First-principles data

- HgZn4SSe4 [R3m], -1% biaxial strain in the (10-10) plane: r2SCAN E_strain 1.600 meV per atom, half-trace of the in-plane stress tensor (compression negative) -1.109 GPa
- chalcopyrite silver gallium sulfide [I-42d], (110) plane strained biaxially by +3%: LDA E_strain 14.00 meV per atom, half-trace of the in-plane stress tensor (compression negative) 3.601 GPa
- CuBS2 [I-42d], +1% biaxial strain in the (110) plane: PBEsol E_strain 2.271 meV per atom, half-trace of the in-plane stress tensor (compression negative) 2.613 GPa
- B20 ruthenium monosilicide, uniaxial strain ∥ [001]: -1.5%: PBEsol E_strain 1.983 meV per atom, axial stress under uniaxial loading (tensile positive) -3.308 GPa
- RbY2InS4 [P-6m2], -2% biaxial strain in the (11-20) plane: optB88-vdW E_strain 6.437 meV per atom, half-trace of the in-plane stress tensor (compression negative) -1.897 GPa
- α-cristobalite GeO2 [P41212], -1.5% biaxial strain in the (100) plane: PBEsol E_strain 1.039 meV per atom, half-trace of the in-plane stress tensor (compression negative) -0.761 GPa
- Ga3AlN3As [Pm], (001) plane strained biaxially by +2.4%: HSE06 E_strain 13.71 meV per atom, half-trace of the in-plane stress tensor (compression negative) 6.593 GPa
- ordered Sc0.5In0.5N [P-4m2], uniaxial strain ∥ [001]: -1.5%: r2SCAN E_strain 0.753 meV per atom, axial stress under uniaxial loading (tensile positive) -1.019 GPa
- K3VO4 (potassium orthovanadate) [I-42m], (001) plane strained biaxially by +2%: LDA E_strain 1.573 meV per atom, half-trace of the in-plane stress tensor (compression negative) 0.630 GPa
- orthorhombic yttrium indium oxide, +0.75% shear deformation between [001] and [010]: MACE-MPA-0 (machine-learned potential) E_strain 0.109 meV per atom, shear stress component 0.351 GPa
- AlSiCN [P3m1], +3% biaxial strain in the (11-20) plane: PBEsol E_strain 26.73 meV per atom, half-trace of the in-plane stress tensor (compression negative) 13.33 GPa
- Mg3Zn2Se2Te3 [R3m], +1% biaxial strain in the (10-10) plane: PBEsol E_strain 1.293 meV per atom, half-trace of the in-plane stress tensor (compression negative) 0.725 GPa
- Sn3Pb3S2Se4 [C2], (010) plane strained biaxially by -1%: PET-OMat-S (machine-learned potential) E_strain 1.433 meV per atom, half-trace of the in-plane stress tensor (compression negative) -0.815 GPa
- Ba6SrCa2Zn3 [Cmm2], +3% biaxial strain in the (001) plane, other dimensions held: PET-MAD-S 1.6 (machine-learned potential) E_strain 8.583 meV per atom, half-trace of the in-plane stress tensor (compression negative) 0.980 GPa
- SnPbGe2 [Pmc21], (001) plane strained biaxially by -0.8%: HSE06 E_strain 1.317 meV per atom, half-trace of the in-plane stress tensor (compression negative) -0.889 GPa
- Mg3V2O8 [Cmce], +1.5% biaxial strain in the (100) plane: r2SCAN E_strain 3.889 meV per atom, half-trace of the in-plane stress tensor (compression negative) 3.732 GPa
- GaSiO3 [P-31m], +1.5% shear deformation between [0001] and [11-20]: PBEsol E_strain 0.331 meV per atom, shear stress component 0.615 GPa
- GaS (gallium(II) sulfide) [R-3m], uniaxial strain ∥ [0001]: -1%: rev-vdW-DF2 E_strain 0.421 meV per atom, axial stress under uniaxial loading (tensile positive) -0.405 GPa
- FrCs3Br4 [Cmmm], (010) plane strained biaxially by -1.5%: r2SCAN E_strain 2.378 meV per atom, half-trace of the in-plane stress tensor (compression negative) -0.534 GPa
- LaFBr2 [P63/mmc], uniaxial strain ∥ [11-20]: +1.5%: HSE06+D3 E_strain 1.252 meV per atom, axial stress under uniaxial loading (tensile positive) 0.971 GPa
- ordered Ga0.25Al0.75N [P3m1], uniaxial strain ∥ [0001]: -1.2%: r2SCAN E_strain 1.789 meV per atom, axial stress under uniaxial loading (tensile positive) -4.232 GPa
- 3R-WS2 [R3m], +1% uniaxial strain along [11-20]: PET-OMat-S+D3(BJ) (machine-learned potential) E_strain 1.123 meV per atom, axial stress under uniaxial loading (tensile positive) 2.072 GPa
- LaTaO4 [Cmc21], -3.6% biaxial strain in the (010) plane: PET-MAD-S 1.6 (machine-learned potential) E_strain 45.37 meV per atom, half-trace of the in-plane stress tensor (compression negative) -15.43 GPa
- YHBr2 [P63/mmc], (0001) plane strained biaxially by -2.4%: LDA E_strain 10.49 meV per atom, half-trace of the in-plane stress tensor (compression negative) -3.507 GPa
- hexagonal-diamond Ge [P63/mmc], +1.5% uniaxial strain along [1-100]: PET-MAD-S 1.6 (machine-learned potential) E_strain 1.523 meV per atom, axial stress under uniaxial loading (tensile positive) 1.446 GPa
- HfO2 [Pca21], -1.5% uniaxial strain along [001]: vdW-DF3-opt2 E_strain 2.791 meV per atom, axial stress under uniaxial loading (tensile positive) -4.878 GPa
- Li2CdI4 [P-42m], (001) plane strained biaxially by +1.2%: LDA E_strain 0.386 meV per atom, half-trace of the in-plane stress tensor (compression negative) 0.148 GPa
- 4H-silicon carbide [P63mc], (11-20) plane strained biaxially by -0.5%: r2SCAN E_strain 0.971 meV per atom, half-trace of the in-plane stress tensor (compression negative) -2.933 GPa
- SrRu2O6 [P-31m], +1.5% shear deformation between [1-100] and [0001]: vdW-DF3-opt2 E_strain 0.401 meV per atom, shear stress component 0.622 GPa
- Ni3Si [Pm-3m], +6.75% shear strain between [110] and [001]: GFN1-xTB (tight binding) E_strain 4.004 meV per atom, shear stress component 1.374 GPa
- ordered MgSe0.5Te0.5 [I-42d], (100) plane strained biaxially by +1.5%: PET-OMat-S (machine-learned potential) E_strain 1.724 meV per atom, half-trace of the in-plane stress tensor (compression negative) 0.579 GPa
- MgCdZn2S4 [Cm], (001) plane strained biaxially by +0.8%: r2SCAN+SOC E_strain 0.756 meV per atom, half-trace of the in-plane stress tensor (compression negative) 0.697 GPa